DFT results

NbWB₂ (Amm2)
functional: r²SCAN
shortest B–B distance: 1.87 Å
dNN(W–B): 2.36 Å
dNN(Nb–B): 2.37 Å

CsKSnS3 (C2/m)
functional: r2SCAN+rVV10
EFG tensor eigenvalue Vzz for Cs: 5.33 ×10²¹ V/m²
quadrupole asymmetry parameter for cesium: 0.12
unsigned quadrupole coupling constant (QCC) of Cs: 0.442 MHz
frequency of the uppermost Cs NQR line: 0.095 MHz
EFG tensor eigenvalue Vzz for K: -0.82 ×10²¹ V/m²
quadrupole asymmetry parameter for potassium: 0.51

Sc₂CrRu₃ (P6₃/mmc)
functional: r²SCAN
enthalpy of formation: -0.3 eV/atom

Ba₂SnSb₂ (Cmc2₁)
functional: r2SCAN+rVV10
a-axis hole effective mass: 0.18 m0
hole mass along the b-axis: 0.19 m0
hole eff. mass (c direction): 1.1 m0

double perovskite La₂CoTiO₆
functional: r2SCAN+U
enthalpy of formation: -3.3 eV/atom

La2Pt3AlSi4 (P-4m2)
functional: r²SCAN
enthalpy of formation: -1.1 eV/atom

Y₃Cu₄Si₂ (P6̄2m)
functional: r²SCAN
bare conduction-electron plasma energy Ep: 3.77 eV
smallest principal value of unscreened ħω_p: 3.37 eV
lowest volume plasmon energy Ep: 14.41 eV
percentage of solar radiation absorbed by an opaque slab: 49 %
light transmittance τv of a 10 nm layer: 27 %
energy width ΔE of the hyperbolic window: 0.00 eV

Ca(OH)I·4H2O (P-1)
functional: r2SCAN+rVV10
energy above the convex hull: 0.0 meV/atom
cohesive energy of the solid: 3.77 eV/atom
theoretical density: 2.60 g/cm^3
spin-orbit-corrected formation energy per atom: -1.330 eV/atom

SrYIn₂ (P4/mmm)
functional: r²SCAN
elastic constant C11: 53.0 GPa
elastic constant C12: 36.5 GPa
elastic constant C13: 36.5 GPa
elastic constant C33: 59.5 GPa
elastic constant C44: 36.1 GPa
elastic constant C66: 42.5 GPa

ScNbRh₂Bi₂ (Pmn2₁)
functional: r²SCAN
E(VB) − E(VB−1): 0.18 eV

SnP₂O₇ (stannic pyrophosphate) (P2₁/c)
functional: r²SCAN
electron effective mass at 12° from the normal to the ab plane: 0.61 m0
electron effective mass along the b axis: 0.74 m0
electron effective mass at 12° from the a axis: 0.77 m0

CsRbMgPb (Ama2)
functional: r²SCAN
E(VB) − E(VB−1): 0.08 eV